HfCuO$_3$ (#2) | DFT (r2SCAN) | volume: 11 Å³ per atom
Cu2ZnO4 (I41/amd) | r2SCAN+U | volume: 11 Å³ per atom
Mo$_4$TiZr$_2$Se$_{14}$ (#149) | hybrid DFT (HSE06) | theoretical least direct gap: 0.76 eV
SiAs$_4$O$_{12}$ (#14) | DFT (r2SCAN) | magnetic moment: 0.0 μB per atom
Pd$_8$CoCa$_6$Si$_3$ (#12) | DFT (PBEsol) | bulk modulus: 109 GPa
NbSeO$_4$ (#62) | r2SCAN+rVV10 | density: 4.62 g/cm³ | energy above competing phases: 9 meV/atom | cohesive energy: 5.47 eV/atom
Pd$_3$C$_2$ (#162) | DFT (r2SCAN) | density: 8.60 g/cm³ | energy above competing phases: 184 meV/atom | cohesive energy: 5.32 eV/atom | states at Fermi level: 0.82 per eV per atom
FeMn$_3$Ta$_2$ (#63) | DFT (r2SCAN) | bulk modulus: 172 GPa
HfFeNiO$_5$ (#9) | r2SCAN+U | magnetic moment: 0.0 μB per atom
BeMg$_2$Si$_3$N$_6$ (#33) | DFT (r2SCAN) | density: 3.18 g/cm³ | energy above competing phases: 43 meV/atom | cohesive energy: 5.50 eV/atom
Cr$_2$GeN (#63) | DFT (r2SCAN) | magnetic moment: 0.0 μB per atom
Mn$_2$MoC (#15) | DFT (r2SCAN) | formation energy: 0.0 eV per atom
CaSc2Ni (Pnma) | DFT (r2SCAN) | magnetic moment: 0.0 μB per atom
FeNb5O14 (C2/m) | DFT (r2SCAN) | density: 4.54 g/cm³ | energy above competing phases: 10 meV/atom | cohesive energy: 6.56 eV/atom
Al$_3$CaP$_3$ (#186) | DFT (r2SCAN) | magnetic moment: 0.0 μB per atom
Ru$_3$BiO$_9$(11-20) surface (#158) | r2SCAN+rVV10 | surface energy: 1.2 J/m²
ZrCoPd2 (P3m1) | DFT (r2SCAN) (remark: the magnetic order is undecided) | magnetic moment: 0.0 μB per atom
VCrSbTe$_3$ (#31) | r2SCAN+rVV10 | density: 6.56 g/cm³ | cohesive energy: 3.54 eV/atom | states at Fermi level: 0.076 per eV per atom
RuNa$_2$SbO$_6$ (#148) | DFT (r2SCAN) | magnetic moment: 0.0 μB per atom
MoNbCa$_2$O$_6$ (#14) | hybrid DFT (HSE06) | theoretical band gap: 1.7 eV
PtCuO$_2$ (#98) | r2SCAN+U | density: 10.19 g/cm³
V$_3$Ca$_4$O$_7$ (#148) | hybrid DFT (HSE06) | theoretical least direct gap: 3.25 eV | density: 4.25 g/cm³ | energy above competing phases: 22 meV/atom
InAuZn$_2$O$_4$ (#166) | DD-r2SCANH with spin-orbit coupling | excess of the least direct gap over the band gap by DD-r2SCANH: 1.02 eV
Ga$_3$InSe$_6$ (#1) | r2SCAN+rVV10 | magnetic moment: 0.0 μB per atom
Th$_2$NaB$_3$N$_6$ (#2) | r2SCAN+rVV10 | formation energy: -1.5 eV per atom
ThNI (#62) | vdW-DF-cx | formation energy: -1.5 eV per atom
ScCsS$_2$(010) surface (#15) | DFT (r2SCAN) | surface energy: 0.1 J/m²
CuZr2N3 (P63/mmc), (21-30) surface | DFT (r2SCAN) | surface energy: 1.6 J/m²
In3Ti2N5 (R3m) | DFT (r2SCAN) | volume: 14 Å³ per atom
VW4Si3 (I4/mcm) | DFT (r2SCAN) | density: 13.00 g/cm³ | energy above competing phases: -14 meV/atom | cohesive energy: 6.62 eV/atom | states at Fermi level: 0.45 per eV per atom
Ga$_5$CaSi$_3$ (#129) | DFT (r2SCAN) | formation energy: -0.1 eV per atom
silver titanium niobium sulfide (Ag2TiNbS4) (P63/mmc, no. 194) | r2SCAN+rVV10 | volume: 18 Å³ per atom